First-principles data

1. Bi2SiS5 in P21/c: r2SCAN+rVV10 density ρ 5.09 g cm⁻³, formation energy ΔE_cp relative to the most competing phases 61 meV atom⁻¹, E_coh 3.67 eV/atom